First-principles data

Task: estimate the PBE result for a N atom occupying an O lattice site (N_O) in tetragonal rutile vanadium(IV) oxide (1 in 16) (remark: doubtful: it includes the strain energy of another functional's geometry).
Answer: substitution energy 2.72 eV

Task: estimate the PBEsol result for a Pb atom occupying a Sc lattice site (Pb_Sc) in scandium gallium zinc oxide (ScGaZnO4) (R3m, no. 160) (1 in 4).
Answer: substitution energy 7.32 eV

Q: What does r2SCAN+rVV10 give for a S atom occupying a N lattice site (S_N) in w-boron nitride (1 in 36)?
A: The substitution energy is 9.07 eV.

Q: What does SevenNet-l3i5 (machine-learned potential) give for a Ge atom occupying an In lattice site (Ge_In) in cubic indium(III) phosphide (F-43m, no. 216) (1 in 27)?
A: The substitution energy is 0.51 eV.

Q: What does MACE-MPA-0 (machine-learned potential) give for C substituting for N (next to 3 In and 3 Sc) in Sc2InN3 (P-3m1) (1 in 12)?
A: The substitution energy is 2.60 eV.

Task: estimate the PET-OMat-S (machine-learned potential) result for a Cl atom occupying a Se lattice site (Cl_Se) in 1T-platinum(IV) selenide (1 in 18) (remark: doubtful: it includes the strain energy of another functional's geometry).
Answer: substitution energy 0.18 eV

Q: What does rSCAN give for a Si atom occupying a B lattice site (Si_B) in AlBAs2 (R3m, no. 160) (1 in 7) (remark: doubtful: it includes the strain energy of another functional's geometry)?
A: The substitution energy is -0.02 eV.

Q: What does MACE-MPA-0 (machine-learned potential) give for an Al atom occupying a Si lattice site (Al_Si) (site 1 of 5) in SnSi5C6 (P3m1, no. 156) (1 in 15)?
A: The substitution energy is 0.35 eV.

Task: estimate the rev-vdW-DF2 result for an As atom occupying a S lattice site (As_S) (site 2 of 3) in PtTaS3Se (P3m1, no. 156) (1 in 12) (remark: doubtful: it includes the strain energy of another functional's geometry).
Answer: substitution energy 1.06 eV

Task: estimate the MACE-MPA-0 (machine-learned potential) result for a Sn atom occupying an In lattice site (Sn_In) (site 2 of 2) in indium gallium nitride (In5GaN6) (P31m, no. 157) (1 in 15).
Answer: substitution energy 0.49 eV

Task: estimate the MACE-MPA-0 (machine-learned potential) result for a Si atom occupying a Sb lattice site (Si_Sb) in In3As2Sb (I-4m2, no. 119) (1 in 5).
Answer: substitution energy 0.80 eV

Task: estimate the PET-OMAD-S (machine-learned potential) result for a W atom occupying a Zr lattice site (W_Zr) in ZrHfCN (R3m, no. 160) (1 in 7).
Answer: substitution energy 2.95 eV

Task: estimate the r2SCAN result for a P atom occupying a Te lattice site (P_Te) (site 5 of 5) in GaIn3GeTe5 (C2, no. 5) (1 in 15).
Answer: substitution energy 0.60 eV

Task: estimate the PBEsol result for a Ge atom occupying a Si lattice site (Ge_Si) (9-fold site) in diplatinum silicide (P31m, no. 157) (1 in 9).
Answer: substitution energy 1.05 eV

Task: estimate the PBE+D3(BJ) result for an As atom occupying a S lattice site (As_S) (site 1 of 4) in Zn3Cd3S4Se2 (P3m1, no. 156) (1 in 12) (remark: doubtful: it includes the strain energy of another functional's geometry).
Answer: substitution energy 2.58 eV

Q: What does PBE+D3 give for Al substituting for Ge (next to 1 Ge and 3 Si) in Ge3Si3C2 (P3m1) (1 in 12) (remark: doubtful: it includes the strain energy of another functional's geometry)?
A: The substitution energy is 0.27 eV.

Task: estimate the r2SCAN result for an As atom occupying a N lattice site (As_N) in Ti2CN (I4_1/amd, no. 141) (1 in 8).
Answer: substitution energy 5.36 eV

Task: estimate the WC result for a S atom occupying a C lattice site (S_C) (next to 2 Cr, 3 Ti and 1 V) in titanium vanadium chromium carbide (Ti4VCrC4) (P-1, no. 2) (1 in 12) (remark: doubtful: it includes the strain energy of another functional's geometry).
Answer: substitution energy 0.39 eV

Task: estimate the MACE-MPA-0 (machine-learned potential) result for In substituting for Sn (site 2 of 2) in Sn2Si3Ge5 (Cm) (1 in 6).
Answer: substitution energy 0.14 eV

Q: What does SevenNet-l3i5 (machine-learned potential) give for F substituting for S (3-fold site) in PbZnS2 (R3m) (1 in 14) (remark: doubtful: it includes the strain energy of another functional's geometry)?
A: The substitution energy is -1.52 eV.

Task: estimate the LDA result for an As atom occupying a P lattice site (As_P) in cubic titanium(IV) pyrophosphate (Pa-3, no. 205) (1 in 8) (remark: doubtful: it includes the strain energy of another functional's geometry).
Answer: substitution energy 4.69 eV

Task: estimate the PET-MAD-S 1.6 (machine-learned potential) result for I substituting for Se in Se (Pm-3m) (1 in 64).
Answer: substitution energy 0.39 eV

Q: What does SevenNet-l3i5 (machine-learned potential) give for F substituting for O in rutile GeO2 (P42/mnm) (1 in 16)?
A: The substitution energy is -0.04 eV.

Task: estimate the LDA result for W substituting for Mo (site 1 of 2) in MoN (P63/mmc) (1 in 16).
Answer: substitution energy 0.21 eV